Computed values

With DFT (PBEsol), we obtain for IrIn₆ (#123) (biaxially strained by -2% in the (001) plane) a lowest optical phonon frequency at Γ (imaginary shown as negative) of 19.39 cm^-1.
Calculations on Ti₂GaN (#166) (under 5 GPa) with r2SCAN meta-GGA yield a lowest optical phonon frequency at Γ (imaginary shown as negative) of 141.6 cm^-1.
Calculations on ordered Zr₁.₅Ti₀.₅N (#38) with DFT (PBEsol) yield a lowest optical phonon frequency at Γ (imaginary shown as negative) of 60.55 cm^-1, a λ_ep of 0.380 and an electronic MFP λ_e (T = 300 K) of 5.555 nm.
With DFT (PBEsol), we obtain for Li₂Zn (#63) a lowest optical phonon frequency at Γ (imaginary shown as negative) of 34.07 cm^-1.
Calculations on TiAl3-type TaPt₃ with r2SCAN meta-GGA yield a lowest optical phonon frequency at Γ (imaginary shown as negative) of 111.4 cm^-1.
Calculations on PdCo₂InSb (#156) with MACE-MPA-0 (machine-learned potential) yield a lowest optical phonon frequency at Γ (imaginary shown as negative) of 80.94 cm^-1.
Calculations on Rh₄Sn₃Pb₅ (#215) with DFT (PBEsol) yield a lowest optical phonon frequency at Γ (imaginary shown as negative) of 48.86 cm^-1.
Calculations on SrInP (#156) with DFT (PBEsol) yield a lowest optical phonon frequency at Γ (imaginary shown as negative) of 106.3 cm^-1.
Calculations on MoGaN₂ (#156) with DFT (PBEsol) yield a lowest optical phonon frequency at Γ (imaginary shown as negative) of 120.9 cm^-1.
Calculations on Y₄In₃GaSe₂ (#6) with DFT (PBEsol) yield a lowest optical phonon frequency at Γ (imaginary shown as negative) of 50.06 cm^-1.
With DFT (PBEsol), we obtain for BaCdOSe (#186) (biaxially strained by -0.75% in the (0001) plane) a lowest optical phonon frequency at Γ (imaginary shown as negative) of 40.67 cm^-1, a mean electronic dielectric constant ε_∞ of 5.678, a mean long-wavelength refractive index of 2.383 and an optical anisotropy Δn (n_e − n_o) of -0.279.
Calculations on Ti₂Rh (#139) with HSE06 hybrid DFT yield a lowest optical phonon frequency at Γ (imaginary shown as negative) of 177.2 cm^-1.